formula, space group, system, functional, remark, result
monoclinic HfO2, P21/c, "Si on Hf's site next to interstitial N, charge +2, C1 symmetry, local vibrational mode: the 2nd highest of 4, an asymmetric O-N-O stretch", RPBE at r²SCAN's lattice, "its lab check passed, but had no case like this", harmonic wavenumber 1135 cm-1
α-cristobalite SiO2(101) with a single-silanol density of 4.9 nm⁻², -, "band of the skeletal bend at N bonded to two C and Hf (mixed with the Hf-N stretch of N bonded to two C and Hf; rock of CH3 bonded to N; one mode per cell) at the reacting site before the step O-Hf(C5H5)(NMe2)2* → O-HfH(C5H5)(NMe2)* + MeN=CH2 (earlier: HfCp(NMe2)3 binds at O-H and loses NMe2 as HNMe2), slab model with a cell area of 1.6 nm²", rev-vdW-DF2, such values missed their lab check in r2SCAN+rVV10, harmonic wavenumber 479 cm-1
4H-SiC, -, "carbon-boron pair (C_i–B_Si), 4H polytype, charge 0, Cs symmetry, local vibrational mode: the highest of 5, shared by the defect's B and C", RPBE at r²SCAN's lattice, -, harmonic wavenumber 1359 cm-1
otherwise H-terminated Si(001)-2×1, -, "loss peak (mostly the Si-H stretch of SiH2 bonded to two Si) in the infrared difference spectrum (after less before, reacting groups only, field normal to the surface, 20 cm-1 line width) of the step Cl* + H* → HCl(g) (with one atom from each of two neighbouring top atoms that aren't dimerised (SiH-Cl and SiH-H); each site atom also has an outer H), slab model with a cell area of 2.4 nm²", r²SCAN+rVV10, the product may have lower forms, harmonic wavenumber 2234 cm-1
"AlN(10-10), with one NH2 on each top Al and one H on each top N", -, "band of the Hf-Cl stretch of Cl bonded to Hf (one mode per cell) at the reacting site after the step N-H* + HfCl4 → N-HfCl3* + HCl, 0.9 nm² cell", rev-vdW-DF2, "the product may have lower forms; less sure, as it couples to atoms that were held", harmonic wavenumber 351 cm-1
(0001)-oriented β-Si3N4 with 6.0 NH2 and 6.0 NH surface species per nm², -, "band of the rock of NH2 bonded to Si (9 modes per cell), slab model with a cell area of 1.5 nm²", PBEsol, such values missed their lab check in r2SCAN+rVV10, harmonic wavenumber (intensity-weighted mean) 882 cm-1
"hydroxylated α-Al2O3(0001), with 15.3 bridging OH per nm²", -, "band of the bend of OH bonded to two Al and Hf (the higher in wavenumber of 2 such; one mode per cell) at the reacting site after the step O-H* + HfI4 → O-HfI3* + HI, 1.4 nm² cell", r²SCAN+rVV10, such values missed their lab check in r2SCAN+rVV10; the product may have lower forms, harmonic wavenumber 1120 cm-1; harmonic wavenumber with D in place of H 835 cm-1